{"formula": "monoclinic hafnium oxide", "case": "O vacancy, charge -1, spin 1/2, on the O site with 4 Hf at a mean 2.20 Å, about C1 symmetry, nucleus: Hf with 7 O at 2.04 to 2.26 Å, 5.75 Å from the atom with the most spin", "xc": "r²SCAN on HSE06 geometries", "remark": "hardly checked against measurements for such a metal; the orbital term is left out, and may be large; the isotropic part lacks core polarization", "isotropic hyperfine coupling constant of ¹⁷⁷Hf [MHz]": 18.5, "axial hyperfine constant b of hafnium-177 with A∥ = a + 2b [MHz]": -0.50}